At the r2SCAN on a learned potential's paths level, vacancy-mediated B self-diffusion in Nb₂RuB₂ (space group P4/mnc, no. 128) (path: the easiest that leads in all three directions) shows a 3D migration barrier of 4.58 eV. According to HSE, an α-MnMoO₄(0 1 0) slab (top layer 2 O (out of 6 O), then Mn, half a layer of Mo, 4 O (out of 6 O) and Mn₂Mo₂O₄, from the bulk band edges) has a valence band maximum below the vacuum level of 6.53 eV.